Compound; Symmetry; Method; D(EF) with spin-orbit interaction [per eV per atom]
Sc2AuC; P63/mmc, hexagonal; r2SCAN meta-GGA; 0.51
Cu2HgMnSe4; I-42m, tetragonal; r2SCAN meta-GGA; 0.38